- Na2CoSe2 [Ibam]: r2SCAN magnitude of the Co quadrupole coupling constant 5.00 MHz, highest NQR transition frequency for Co 1.06 MHz, principal EFG component Vzz at the Se site -10.1 ×10²¹ V/m², η of the EFG at Se 0.32
- ThCu2Si2 [I4/mmm]: r2SCAN magnitude of the Cu quadrupole coupling constant 9.39 MHz, highest NQR transition frequency for Cu 4.70 MHz, principal EFG component Vzz at the Si site 2.81 ×10²¹ V/m², η of the EFG at Si 0.00
- LaCu2GaGe [P4/nmm]: r2SCAN magnitude of the Ga quadrupole coupling constant 24.2 MHz, highest NQR transition frequency for Ga 12.1 MHz, principal EFG component Vzz at the Ge site 3.33 ×10²¹ V/m², η of the EFG at Ge 0.00, magnitude of the Ge quadrupole coupling constant 15.8 MHz, highest NQR transition frequency for Ge 2.63 MHz
- Ca2Pt3GaGe4 [P-4m2]: r2SCAN magnitude of the Ga quadrupole coupling constant 22.0 MHz, highest NQR transition frequency for Ga 11.0 MHz
- CsV2Br8 [P-1]: r2SCAN+U+rVV10 magnitude of the V quadrupole coupling constant 3.71 MHz, highest NQR transition frequency for V 0.752 MHz
- Zr2Ni3Si [P63/mmc]: r2SCAN magnitude of the Ni quadrupole coupling constant 4.73 MHz, highest NQR transition frequency for Ni 2.69 MHz, principal EFG component Vzz at the Si site 0.04 ×10²¹ V/m², η of the EFG at Si 0.00
- Ba2Mg6AgGa [R-3m]: r2SCAN magnitude of the Mg quadrupole coupling constant 9.17 MHz, highest NQR transition frequency for Mg 2.74 MHz, principal EFG component Vzz at the Ag site -3.70 ×10²¹ V/m², η of the EFG at Ag 0.00, principal EFG component Vzz at the Ga site -0.34 ×10²¹ V/m², η of the EFG at Ga 0.00
- CrMn2FeN [P4/mmm]: r2SCAN magnitude of the Mn quadrupole coupling constant 45.3 MHz, highest NQR transition frequency for Mn 13.5 MHz, principal EFG component Vzz at the Fe site -7.70 ×10²¹ V/m², η of the EFG at Fe 0.00, principal EFG component Vzz at the N site -2.01 ×10²¹ V/m², η of the EFG at N 0.00
- PtZn2Ga [P63/mmc]: r2SCAN magnitude of the Ga quadrupole coupling constant 69.2 MHz, highest NQR transition frequency for Ga 34.6 MHz
- Tl3Zn2VF9 [P-3m1]: r2SCAN+U magnitude of the V quadrupole coupling constant 0.033 MHz, highest NQR transition frequency for V 0.007 MHz
- Ca2MgCu3 [R-3m]: r2SCAN magnitude of the Mg quadrupole coupling constant 3.60 MHz, highest NQR transition frequency for Mg 1.08 MHz, principal EFG component Vzz at the Cu site -2.47 ×10²¹ V/m², η of the EFG at Cu 0.81, magnitude of the Cu quadrupole coupling constant 13.1 MHz, highest NQR transition frequency for Cu 7.25 MHz
- Hf2ZnAs [P21/m]: r2SCAN magnitude of the As quadrupole coupling constant 34.5 MHz, highest NQR transition frequency for As 18.0 MHz
- K2Li2PdO4 [C2/m]: r2SCAN magnitude of the Li quadrupole coupling constant 0.201 MHz, highest NQR transition frequency for Li 0.101 MHz
- Ba2Pd6CuGe [C2/m]: r2SCAN magnitude of the Cu quadrupole coupling constant 27.1 MHz, highest NQR transition frequency for Cu 13.6 MHz, principal EFG component Vzz at the Ge site -12.9 ×10²¹ V/m², η of the EFG at Ge 0.09, magnitude of the Ge quadrupole coupling constant 61.0 MHz, highest NQR transition frequency for Ge 10.2 MHz
- BaPd2Al [Pmmn]: r2SCAN magnitude of the Pd quadrupole coupling constant 161 MHz, highest NQR transition frequency for Pd 46.6 MHz, principal EFG component Vzz at the Al site 2.51 ×10²¹ V/m², η of the EFG at Al 0.15, magnitude of the Al quadrupole coupling constant 8.90 MHz, highest NQR transition frequency for Al 2.66 MHz
- LaIrIn [Pnma]: r2SCAN magnitude of the In quadrupole coupling constant 161 MHz, highest NQR transition frequency for In 26.5 MHz
- La2CuZn3Al4 [P-4m2]: r2SCAN magnitude of the Cu quadrupole coupling constant 13.3 MHz, highest NQR transition frequency for Cu 6.63 MHz
- LuMn6Sn6 [P6/mmm]: r2SCAN magnitude of the Mn quadrupole coupling constant 32.5 MHz, highest NQR transition frequency for Mn 9.21 MHz
- Y2CuN [Cmcm]: r2SCAN magnitude of the N quadrupole coupling constant 0.521 MHz, highest NQR transition frequency for N 0.418 MHz
- SrCaPdAl [R3m]: r2SCAN+rVV10 magnitude of the Ca quadrupole coupling constant 0.421 MHz, highest NQR transition frequency for Ca 0.090 MHz, principal EFG component Vzz at the Pd site 3.79 ×10²¹ V/m², η of the EFG at Pd 0.00, magnitude of the Pd quadrupole coupling constant 60.4 MHz, highest NQR transition frequency for Pd 18.1 MHz
- Mg2InTi3S8 [R-3m]: r2SCAN magnitude of the In quadrupole coupling constant 74.3 MHz, highest NQR transition frequency for In 11.9 MHz, principal EFG component Vzz at the Ti site 6.54 ×10²¹ V/m², η of the EFG at Ti 0.26, magnitude of the Ti quadrupole coupling constant 39.1 MHz, highest NQR transition frequency for Ti 8.31 MHz
- K2Sc2PaS6 [C2/m]: r2SCAN+rVV10 magnitude of the Sc quadrupole coupling constant 2.82 MHz, highest NQR transition frequency for Sc 0.596 MHz
- Na2Nb2MoS6 [R32]: r2SCAN magnitude of the Nb quadrupole coupling constant 39.0 MHz, highest NQR transition frequency for Nb 6.50 MHz, principal EFG component Vzz at the Mo site -4.11 ×10²¹ V/m², η of the EFG at Mo 0.00, magnitude of the Mo quadrupole coupling constant 2.19 MHz, highest NQR transition frequency for Mo 0.657 MHz
- Sr2PtRuO6 [C2/m]: r2SCAN magnitude of the Ru quadrupole coupling constant 104 MHz, highest NQR transition frequency for Ru 29.8 MHz
- ordered Sr0.5Ca0.5As [P-62m]: r2SCAN+rVV10 magnitude of the Ca quadrupole coupling constant 0.929 MHz, highest NQR transition frequency for Ca 0.198 MHz
- SrSc2In9 [P4/mmm]: r2SCAN magnitude of the Sc quadrupole coupling constant 4.13 MHz, highest NQR transition frequency for Sc 0.885 MHz
- Co2Zn2B [P4/mbm]: r2SCAN magnitude of the Zn quadrupole coupling constant 20.5 MHz, highest NQR transition frequency for Zn 5.61 MHz, principal EFG component Vzz at the B site 2.25 ×10²¹ V/m², η of the EFG at B 0.00, magnitude of the B quadrupole coupling constant 2.21 MHz, highest NQR transition frequency for B 1.10 MHz
- Ca2ScHfSb4 [P2/m]: r2SCAN+rVV10 magnitude of the Hf quadrupole coupling constant 296 MHz, highest NQR transition frequency for Hf 57.4 MHz
- InCr2VO6 [R3]: r2SCAN+U magnitude of the V quadrupole coupling constant 11.0 MHz, highest NQR transition frequency for V 2.36 MHz
- C13H21NO4S [C2]: r2SCAN+rVV10 magnitude of the S quadrupole coupling constant 6.04 MHz, highest NQR transition frequency for S 3.22 MHz
- La8MgZn2 [C2/m]: r2SCAN magnitude of the Zn quadrupole coupling constant 2.54 MHz, highest NQR transition frequency for Zn 0.713 MHz
- Y2Rh2Cu [C2/c]: r2SCAN magnitude of the Cu quadrupole coupling constant 20.4 MHz, highest NQR transition frequency for Cu 10.7 MHz